Formula & System & Functional & Remark & ²⁵Mg isotropic hyperfine coupling constant [MHz] & b(²⁵Mg) = (A∥ − a)/2 [MHz] \\
\hline
MgO & pair made of a sodium dopant on a magnesium site and a magnesium vacancy defect, charge -1, spin 1, about C2v symmetry, nucleus: Mg with 6 O at 2.02 to 2.17 Å, 2.17 Å from the atom with the most spin, mean of 2 alike & hybrid DFT (HSE06) & the isotropic part lacks core polarization & 2.37 & -0.49 \\